Computed values

Zn3SiO5 (P4/nmm, #129), +1% (001) biaxial strain; PBE (remark: doubtful); hole effective mass (harmonic mean over directions) 1.490 m0
alpha-Si3N4, under biaxial strain of +1.5% in the (0001) plane, other dimensions fixed; GFN1-xTB (tight binding) (remark: doubtful); hole effective mass (harmonic mean over directions) 2.548 m0
ZrGe2SiO8 (C2); PBEsol (remark: doubtful); hole effective mass (harmonic mean over directions) 3.917 m0
TiGeO4 (Pmmm, #47); GLLB-SC; hole effective mass (harmonic mean over directions) 2.563 m0
WMoO6 (P4/n, #85), uniaxial strain ∥ [100]: +2%; PBEsol; hole effective mass (harmonic mean over directions) 5.426 m0; energy relative to the unstrained structure 1.699 meV atom⁻¹; applied uniaxial stress (σ > 0 for tension) 2.390 GPa
rutile TiO2 (P42/mnm), -2.4% uniaxial strain along [001], other dimensions held; PBE+U; hole effective mass (harmonic mean over directions) 2.257 m0; energy relative to the unstrained structure 9.212 meV atom⁻¹; applied uniaxial stress (σ > 0 for tension) -11.42 GPa [measured: unstrained TiO2 (anatase, I41/amd): hole mass = 0.8 m_e]
ScGa4AlN6 (Cm); PBE (remark: doubtful); hole effective mass (harmonic mean over directions) 1.052 m0
InGaS3 (Cm, #8), with the lattice vectors of InGaSe3; LDA (remark: doubtful: the gap is so narrow that the bands may be inverted); hole effective mass (harmonic mean over directions) 1.454 m0
NaLiTaNbO6 (R3); SCAN; hole effective mass (harmonic mean over directions) 2.392 m0
Mg5HgS3Te3 (P3m1); LDA; hole effective mass (harmonic mean over directions) 0.447 m0
rhombohedral Al4C3, +2.4% (11-20) biaxial strain; WC; hole effective mass (harmonic mean over directions) 0.644 m0
La5YO9 (P3m1, #156); PBEsol (remark: doubtful); hole effective mass (harmonic mean over directions) 2.907 m0
KLaGeO4 (P4/nmm, #129); mBJ (remark: doubtful); hole effective mass (harmonic mean over directions) 3.304 m0
MgCdSn2O4 (P4mm, #99); LDA; hole effective mass (harmonic mean over directions) 0.656 m0
AlBN2 (P-4m2, #115), -1% (100) biaxial strain; PBE (remark: doubtful); hole effective mass (harmonic mean over directions) 0.741 m0
MgZn2O3 (Cm, #8), uniaxial strain ∥ [010]: +2%; PBE; hole effective mass (harmonic mean over directions) 0.690 m0; energy relative to the unstrained structure 1.760 meV atom⁻¹; applied uniaxial stress (σ > 0 for tension) 2.365 GPa
BaSrTi2O6 (Fm-3m, #225), pressurized to 20 GPa; LDA (remark: doubtful); hole effective mass (harmonic mean over directions) 1.035 m0
MgCdW2O8 (P2, #3); PBEsol (remark: doubtful); hole effective mass (harmonic mean over directions) 2.277 m0
Ge3N4 (P31c), +1% biaxial strain in the (10-10) plane; PBEsol (remark: doubtful); hole effective mass (harmonic mean over directions) 1.378 m0
WO3 (P4/nmm); r2SCAN (remark: doubtful); hole effective mass (harmonic mean over directions) 1.627 m0
Cs2Ca2Cl5Br (Cmmm); AM05 (remark: doubtful); hole effective mass (harmonic mean over directions) 1.701 m0
Ba2BiTaO6 (Pmm2, #25); PBEsol (remark: doubtful); hole effective mass (harmonic mean over directions) 1.056 m0
MgS (P63mc, #186), +1% (0001) biaxial strain; PBEsol; hole effective mass (harmonic mean over directions) 0.653 m0; energy relative to the unstrained structure 1.373 meV atom⁻¹; average in-plane normal stress (+ tensile, − compressive) 0.968 GPa
B3Al5N8 (Cm); PBEsol; hole effective mass (harmonic mean over directions) 0.885 m0
Ga4TeSeS2 (P3m1), +1.6% biaxial strain in the (0001) plane, other dimensions held; PBE+D3(BJ) (remark: doubtful: the gap is so narrow that the bands may be inverted); hole effective mass (harmonic mean over directions) 0.251 m0
Ba3ZrSn2O9 (P4/mmm, #123); PBEsol; hole effective mass (harmonic mean over directions) 1.828 m0; Voigt–Reuss–Hill shear modulus 96.73 GPa; modulus of elasticity (Hill average) 240.3 GPa; Poisson's ratio (Hill) 0.242; speed of sound (longitudinal, polycrystalline) 6.424 km s⁻¹
Sr2AlTaO6 (P4/mmm, #123), under biaxial strain of +2% in the (001) plane, other dimensions fixed; PBEsol (remark: doubtful); hole effective mass (harmonic mean over directions) 1.259 m0
ZrGeO4 (R-3m, #166), strained +1.2% in shear between [1-100] and [0001]; LDA (remark: doubtful); hole effective mass (harmonic mean over directions) 2.422 m0
ZrGeSi2O8 (P2/m, #10); SCAN; hole effective mass (harmonic mean over directions) 1.588 m0
W2Mo2S7Se, isolated sheet, strained +0.5% along both in-plane axes; GFN1-xTB (tight binding); hole effective mass (harmonic mean over directions) 1.188 m0; energy relative to the unstrained structure 0.575 meV atom⁻¹; average in-plane stress σ_2D (+ tensile, − compressive) 0.592 N/m
CsKTeCl6 (F-43m, #216), +3% (111) biaxial strain; vdW-DF-C09; hole effective mass (harmonic mean over directions) 1.744 m0; energy relative to the unstrained structure 6.382 meV atom⁻¹; average in-plane normal stress (+ tensile, − compressive) 1.120 GPa
Ga5P2As2Sb (Imm2); PBEsol; hole effective mass (harmonic mean over directions) 0.101 m0; Voigt–Reuss–Hill shear modulus 42.98 GPa; modulus of elasticity (Hill average) 107.1 GPa; Poisson's ratio (Hill) 0.246; Vickers hardness (empirical model) 6.490 GPa